Calculated properties

monoclinic CuBiSr₂O₆ (space group C2/m) | DFT-r2SCAN | electron effective mass for density of states calculations 7.3 m_e | effective conduction band density of states (300 K) 5e+20 per cm³ | energy separation to the next conduction band 1.58 eV | effective mass (holes) 1.7 m_e | m*_DOS,h 1.9 m_e | effective density of states in the valence band at 300 K 6.6e+19 per cm³
monoclinic CuCa₂F₈ (space group C2/m) | DFT-r2SCAN | electron effective mass for density of states calculations 11 m_e | effective conduction band density of states (300 K) 8.5e+20 per cm³ | CB1–CB2 separation within the CBM spin channel 0.58 eV | effective mass (holes) 8.6 m_e | m*_DOS,h 17 m_e | effective density of states in the valence band at 300 K 1.7e+21 per cm³
TlUH2Br8 (space group P-1) | r2SCAN+rVV10 | electron effective mass for density of states calculations 7.0 m_e | effective conduction band density of states (300 K) 4.6e+20 per cm³ | CB1–CB2 separation within the CBM spin channel 0.00 eV | energy of the opposite-spin conduction band minimum above the CBM 0.45 eV | m*_DOS,h 21 m_e | effective density of states in the valence band at 300 K 2.5e+21 per cm³
tetragonal NpCs₂S₂Cl₂ (space group I4/mmm) | r2SCAN+rVV10 | electron effective mass for density of states calculations 4.1 m_e | effective conduction band density of states (300 K) 2.1e+20 per cm³ | CB1–CB2 separation within the CBM spin channel 0.00 eV | effective mass (holes) 1.5 m_e | m*_DOS,h 3.1 m_e | effective density of states in the valence band at 300 K 1.3e+20 per cm³